DFT results

Ga$_{4}$Mg$_{2}$Y in #15
functional: HSE
density of states within about 0.4 eV of the Fermi level: 0.349 states/eV per atom

C$_{5}$Si$_{2}$TiW$_{2}$ in #156, neutral W vacancy (V$_\text{W}$) (site 1 of 2), 40-site supercell
functional: HSE
density of states within about 0.4 eV of the Fermi level: 0.255 states/eV per atom

Hf2TiN2 in C2/m
functional: SevenNet-0 (machine-learned potential)
shear modulus (Hill average): 79.84 GPa
Young's modulus (Hill average): 211.4 GPa
Poisson's ratio (Hill average): 0.324
longitudinal speed of sound in a polycrystal: 5.312 km/s
transverse speed of sound in a polycrystal: 2.711 km/s
elastic Debye temperature: 382.3 K

KLi6IrO6 in R-3m, neutral O interstitial, 28-atom cell, from the pure elements
functional: r²SCAN+D3(BJ)-ATM
remark: doubtful: it includes the strain energy of another functional's geometry
defect formation energy: 0.75 eV

Ru3RhPt2 in P3m1, (11-20) surface, 4.1 Å film
functional: HSE03
remark: doubtful
density of states within about 0.2 eV of the Fermi level: 1.035 states/eV per atom

InMgNSc$_{2}$ in #123, neutral In on the Sc site (In$_\text{Sc}$), 30-atom host supercell, chemical potentials taken from the elemental phases
functional: r²SCAN
defect formation energy: 3.03 eV

Be$_{2}$CuGaTe$_{4}$ in #121, Pd-for-Cu substitution (Pd$_\text{Cu}$), 1 out of 4
functional: HSE
calculated widest gap near the Fermi level: 0.880 eV
calculated gap between filled and empty levels: 0.000 eV

Ge$_{2}$Ni$_{3}$SiTi$_{3}$ in #189, neutral Ge vacancy (V$_\text{Ge}$), 27-site supercell
functional: r²SCAN
density of states within about 0.4 eV of the Fermi level: 0.778 states/eV per atom

MoTa$_{3}$W$_{4}$ in #123, (110) facet, slab thickness = 6.8 Å
functional: HSE
calculated band gap: 0.00 eV

W3Mo3RuIr in R3, neutral Ru-on-Ir antisite, 32-atom cell
functional: HISS
density of states within about 0.4 eV of the Fermi level: 0.695 states/eV per atom

GeSe$_{2}$SnY$_{4}$ in #119, neutral Ge vacancy (V$_\text{Ge}$), 32-atom host supercell, chemical potentials taken from the elemental phases
functional: r²SCAN
defect formation energy: 2.74 eV

CoSnTcTi in #216
functional: MACE-MPA-0 (machine-learned potential)
shear modulus (Hill average): 85.66 GPa
Young's modulus (Hill average): 223.5 GPa
elastic constant C11: 290.4 GPa
elastic constant C12: 140.5 GPa
elastic constant C44: 93.65 GPa
Poisson's ratio (Hill average): 0.304